{"formula": "ZrTi2Al5", "sg": "I4/mmm", "case": "(116) surface", "xc": "r2SCAN meta-GGA", "WF [eV]": 4.20}
{"formula": "(110) Rh8Ti surface", "sg": "I4/mmm, no. 139", "xc": "r2SCAN meta-GGA", "WF [eV]": 4.81}
{"formula": "(11-23) GaFe6 surface", "sg": "R-3m, no. 166", "xc": "r2SCAN meta-GGA", "WF [eV]": 4.27}
{"formula": "(010) ThHo2 surface", "sg": "Immm, no. 71", "xc": "r2SCAN meta-GGA", "WF [eV]": 3.01}